Simulation summary

We ran rev-vdW-DF2 on atomic N on the stepped Ru(10-15) surface (the most weakly bound atom of an adsorbed layer of 4.9 N atoms/nm² (5 per cell), with the others left on the surface, most stable site) and found that its N vib. freq. (fixed host, min. of 3 modes) is 461 cm-1, its frequency ν of the second stiffest of the three localized N modes with the host held fixed is 472 cm-1 and its wavenumber ν̃ of the highest of three localised nitrogen vibrations in a static lattice is 550 cm-1.